Formula & System & Theory & Remark & Result \\
\hline
4H-SiC (P63mc) with Tl on 2.78% of the C sites (1.3×10²¹ cm⁻³) & periodic array of neutral dopants, site beside 4 Si (hexagonal), at the undoped r2SCAN lattice, site symmetry 3m, no spin-orbit coupling & LAK on r²SCAN geometries & not checked against measurements; another form is close in energy, and other methods may prefer it & v$_{VB}$/v$_{VB}$,0 after unfolding, at the one-hole-per-dopant energy 0.91; spectral weight retained by the unfolded valence band at the level one hole per dopant would reach 77 %; Tl share of the valence band at the Fermi level for one hole per dopant 0.4 %; valence-band character on the replaced host atom in the undoped crystal at the one-hole-per-dopant Fermi level 2.1 % \\
AlP (F-43m) at a substitutional C doping level of 3.8×10²⁰ cm⁻³ (P-site dopant fraction x = 1.56%) & periodic dopants in charge state q = 0, undoped lattice parameters from r2SCAN, w/o SOC & LAK on r²SCAN geometries & not checked against measurements & carrier group velocity at the Fermi surface divided by that of the pristine host band, corrected for the array's zone folding 0.98; Bloch character of the unfolded band at the Fermi energy 98 %; C-projected weight of the band at E$_F$ 1.6 %; pre-doping band weight on the replaced atom at E$_F$ 1.3 % \\
2H-stacked WSe$_2$ (P63/mmc) in which ruthenium substitutes for 4.17% of the tungsten atoms (impurity density 6.7×10²⁰ cm⁻³) & bulk layered crystal, periodic neutral dopants, undoped r2SCAN+rVV10 lattice, site symmetry mm2, no SOC & LAK on r²SCAN+rVV10 geometries & not checked against measurements; another form is close in energy, and other methods may prefer it & CB group velocity divided by that of the pristine host, corrected for supercell folding and taken at the level one electron per impurity atom would reach 1.02; unfolded CB spectral weight at E$_F$ assuming 1 e⁻ per dopant 60 %; Ru character of the conduction band at the Fermi level corresponding to one electron per dopant 3.5 %; projection of the pristine host conduction band onto the atom the dopant replaces, at the Fermi energy assuming one electron per dopant 3.2 % \\
sulfur-doped GaAlAs$_2$ (P-4m2) containing 3.4×10²⁰ cm⁻³ of substitutional S_As (1.56% of that sublattice) & ordered alloy, periodically repeated neutral dopants, lattice constants fixed at the undoped r2SCAN values, no SOC & LAK on r²SCAN geometries & not checked against measurements & carrier group velocity at the Fermi surface divided by that of the pristine host band, corrected for the array's zone folding 0.99; Bloch character of the unfolded band at the Fermi energy 80 %; S-projected weight of the band at E$_F$ 4.1 %; pre-doping band weight on the replaced atom at E$_F$ 0.6 % \\
InSb (F-43m) at a substitutional Si doping level of 4.5×10²⁰ cm⁻³ (In-site dopant fraction x = 3.12%) & ordered doping with neutral centers, lattice parameters constrained to undoped r2SCAN+rVV10 values, excluding spin-orbit coupling & r2SCAN meta-GGA & not checked against measurements & carrier group velocity at the Fermi surface divided by that of the pristine host band, corrected for the array's zone folding 1.02; Bloch character of the unfolded band at the Fermi energy 95 %; Si-projected weight of the band at E$_F$ 5.8 %; pre-doping band weight on the replaced atom at E$_F$ 1.7 % \\
AlN (hexagonal, P63mc) with 2.78% Se occupancy on the N site (1.3×10²¹ cm⁻³) & dopants neutral and periodically arranged, cell fixed at undoped r2SCAN, Wyckoff site symmetry m, no SOC & r2SCAN meta-GGA & not checked against measurements & CB group velocity divided by that of the pristine host, corrected for supercell folding and taken at the level one electron per impurity atom would reach 0.93; unfolded CB spectral weight at E$_F$ assuming 1 e⁻ per dopant 76 %; Se character of the conduction band at the Fermi level corresponding to one electron per dopant 1.6 %; projection of the pristine host conduction band onto the atom the dopant replaces, at the Fermi energy assuming one electron per dopant 1.0 % \\
In2O3 (Ia-3) with Br on 4.17% of the O sites (1.9×10²¹ cm⁻³) & periodic array of neutral dopants, at the undoped r2SCAN lattice, no spin-orbit coupling & TASK on r²SCAN geometries & not checked against measurements & carrier group velocity at the Fermi surface divided by that of the pristine host band, corrected for the array's zone folding 0.99; Bloch character of the unfolded band at the Fermi energy 93 %; Br-projected weight of the band at E$_F$ 2.2 %; pre-doping band weight on the replaced atom at E$_F$ 1.9 % \\
arsenic-doped R3m InGaZnO$_4$ with a dopant concentration of 1.4×10²¹ cm⁻³ (11.1% of the gallium sites) & crystalline, Ga and Zn in distinct layers, ordered neutral dopants, lattice constants fixed at pristine r2SCAN values, dopant site symmetry m, SOC neglected & r2SCAN meta-GGA & not checked against measurements; another form is close in energy, and other methods may prefer it & CB group velocity divided by that of the pristine host, corrected for supercell folding and taken at the level one electron per impurity atom would reach 0.91; unfolded CB spectral weight at E$_F$ assuming 1 e⁻ per dopant 81 %; As character of the conduction band at the Fermi level corresponding to one electron per dopant 3.0 %; projection of the pristine host conduction band onto the atom the dopant replaces, at the Fermi energy assuming one electron per dopant 1.8 % \\